HSE06 hybrid DFT run on V₂Sn in I4/mmm, at 3 GPa finished: frequency of the lowest Γ-point optical mode (negative values denote imaginary frequencies) = 187.8 1/cm
r2SCAN meta-GGA run on MnAlF₅ in Immm, +2.4% biaxial strain in the (100) plane finished: frequency of the lowest Γ-point optical mode (negative values denote imaginary frequencies) = 82.04 1/cm
HSE06 hybrid DFT run on ordered Cs₀.₅K₀.₅Br in R3̄m, at 3 GPa finished: frequency of the lowest Γ-point optical mode (negative values denote imaginary frequencies) = 76.09 1/cm
HSE06 hybrid DFT run on LiAg2Si in Fm-3m finished: frequency of the lowest Γ-point optical mode (negative values denote imaginary frequencies) = 98.10 1/cm
DFT (PBEsol) run on Cs₂Sn₂Cl₅I in Amm2, +1% biaxial strain in the (001) plane finished: frequency of the lowest Γ-point optical mode (negative values denote imaginary frequencies) = -41.73 1/cm
DFT (PBEsol) run on Ba₂AuCu₂ in R3̄m finished: frequency of the lowest Γ-point optical mode (negative values denote imaginary frequencies) = 28.89 1/cm
r2SCAN meta-GGA run on Be₂SbN₃ in Cmc2₁, at 10 GPa finished: frequency of the lowest Γ-point optical mode (negative values denote imaginary frequencies) = 145.7 1/cm, average electronic part of the relative permittivity = 5.675, long-wavelength index of refraction (isotropic average) = 2.382
r2SCAN meta-GGA run on Ni₂PtMn in P4/mmm, on the lattice of Ni2PtPd finished: frequency of the lowest Γ-point optical mode (negative values denote imaginary frequencies) = 136.8 1/cm